{"compound": "amorphous InGaZnO₄ generated with a cooling rate of 3 K/ps", "system": "Ga atom (bonded to 4 O; 2.89 Å from the defect) at interstitial H (charge -1; as H on metal; nearest metals Ga at 1.6 Å, Zn at 1.8 Å, Zn at 2.5 Å, Ga at 2.6 Å and Zn at 2.7 Å)", "method": "r²SCAN", "remark": "such values missed their lab check; a learned potential made the glass; usually not the lowest form at this charge", "quadrupole coupling C_Q of ⁷¹Ga [MHz]": -12.5, "field-gradient asymmetry η": 0.74}